Computed values

r²SCANh gives Te substituting for Se (site 2 of 2) in InSbSe (space group Cm) (1 in 12) a computed widest gap near the Fermi level of 1.661 eV and a computed gap between filled and empty levels of 1.661 eV. HSE06 gives N substituting for Se in ScAsSe (space group Pnma) (substitution level 1/8) a computed widest gap near the Fermi level of 0.313 eV and a computed gap between filled and empty levels of 0.000 eV. HSE06+SOC predicts that Pb3O4 (space group P42/mbc) has a computed widest gap near the Fermi level of 2.085 eV and a computed gap between filled and empty levels of 2.085 eV. Experiment gives it a band gap of 2.1 eV (diffuse reflectance spectroscopy). r²SCAN+D3(BJ) predicts that O substituting for P (next to 1 Al and 3 In) in In3Al2NP4 (space group Cm) (1 in 12) has a computed widest gap near the Fermi level of 0.283 eV and a computed gap between filled and empty levels of 0.000 eV. r²SCAN+SOC gives Zn substituting for Ag (4-fold site) in Ag$_6$SiSO$_8$ (space group I4$_1$/amd) (substitution level 1/12) a computed widest gap near the Fermi level of 0.698 eV and a computed gap between filled and empty levels of 0.000 eV. HSE06 gives Pb substituting for Tl (site 2 of 2) in NaTl$_3$Cu$_4$Te$_2$O$_{12}$ (space group C2/m) (substitution level 1/6) (remark: not the ground state) a computed widest gap near the Fermi level of 2.522 eV, a computed gap between filled and empty levels of 0.000 eV, a net spin moment of the cell of 7 μB and a largest spin moment on one atom of 0.699 μB. DD-RSH-CAM gives Sb substituting for Bi (site 3 of 3) in Bi$_3$InS$_6$ (space group Cm) (substitution level 1/9) a computed widest gap near the Fermi level of 1.423 eV and a computed gap between filled and empty levels of 1.423 eV. r²SCAN predicts that Zr substituting for Sc in Lu2ScAlO6 (space group R3) (1 in 4) has a computed widest gap near the Fermi level of 3.396 eV and a computed gap between filled and empty levels of 1.092 eV.